{"compound": "monoclinic zirconium dioxide", "space_group": "P21/c", "system": "Ga–vacancy complex (Ga_{Zr}–V_{O}), charge 0, spin 1/2, on the O site with 3 Zr at a mean 2.09 Å, about C1 symmetry, nucleus: O with 1 Ga at 2.01 Å and 2 Zr at 2.04 to 2.07 Å, 3.67 Å from the atom with the most spin", "method": "HSE06", "remark": "this charge is never the stable one", "¹⁷O Fermi contact term [MHz]": -20.7, "electron–nuclear dipolar coupling constant T for ¹⁷O (A∥ = A_iso + 2T) [MHz]": -3.56, "¹⁷O CQ [MHz]": -1.42, "asymmetry parameter η": 0.41, "∫(ρ↑ − ρ↓) dV over the atom's Voronoi cell [electrons]": 0.042, "s-orbital spin population in the atom's PAW sphere [electrons]": 0.002}
{"compound": "Si2N2O", "space_group": "Cmc21", "system": "Al on Si's site next to O on N's site, charge +1, spin 1/2, about C1 symmetry, nucleus: O with 2 Si at 1.73 Å and 1 Al at 1.85 Å, part of the defect, 2.89 Å from the atom with the most spin", "method": "DD-PBE0 on HSE06 geometries", "¹⁷O Fermi contact term [MHz]": 1.25, "electron–nuclear dipolar coupling constant T for ¹⁷O (A∥ = A_iso + 2T) [MHz]": -0.21, "¹⁷O CQ [MHz]": 5.25, "∫(ρ↑ − ρ↓) dV over the atom's Voronoi cell [electrons]": -0.002}
{"compound": "hexagonal germania", "system": "F–Hf complex (F_{O}–Hf_{Ge}), charge 0, spin 1/2, about C1 symmetry, nucleus: O with 2 Ge at 1.74 to 1.75 Å, 1.75 Å from the atom with the most spin", "method": "PBEsol on HSE06 geometries", "remark": "this charge is never the stable one", "¹⁷O Fermi contact term [MHz]": -33.1, "electron–nuclear dipolar coupling constant T for ¹⁷O (A∥ = A_iso + 2T) [MHz]": -14.2, "¹⁷O CQ [MHz]": -7.28, "∫(ρ↑ − ρ↓) dV over the atom's Voronoi cell [electrons]": 0.085}
{"compound": "quartz (silica)", "space_group": "P3221", "system": "Sn–Sn complex (Sn_{Si}–Sn_{Si}), charge -1, spin 1/2, about C1 symmetry, nucleus: O with 1 Si at 1.59 Å and 1 Sn at 1.95 Å, 3.35 Å from the atom with the most spin", "method": "DD-PBE0 on HSE06 geometries", "remark": "a lower, rearranged state exists", "¹⁷O Fermi contact term [MHz]": -18.6, "electron–nuclear dipolar coupling constant T for ¹⁷O (A∥ = A_iso + 2T) [MHz]": -4.04, "¹⁷O CQ [MHz]": -5.07, "∫(ρ↑ − ρ↓) dV over the atom's Voronoi cell [electrons]": 0.024}